DFT results

Formula & Space group & System & Method & Minimum optical phonon frequency ω$_{min}$ at the Γ point (imaginary modes negative) [cm⁻¹] \\
\hline
CoAgAl$_2$ & P4/mmm, tetragonal & - & rVV10 & 82.56 \\
palladium diphosphide & C2/c, monoclinic & +0.5% biaxial strain in the (001) plane & DFT-PBEsol & 119.6 \\
ordered InP$_{0.5}$As$_{0.5}$ & P$\bar{4}$m2, tetragonal & +2.25% shear strain between [001] and [100] & DFT-PBE & 63.63 \\
Co2FeSi & Fm-3m & - & DFT-PBE & 232.7 \\
Nb$_2$Se$_5$ & I4/mmm, tetragonal & - & SevenNet-l3i5 (machine-learned potential) & -61.06 \\
ZrGa12 & Fm-3m & - & PET-OMat-S (machine-learned potential) & -83.27 \\
MgZnSnO$_4$ & Imma, orthorhombic & - & rigid-ion Morse (force field) & 132.4 \\
half-Heusler niobium iron antimonide & - & - & rVV10 & 196.1 \\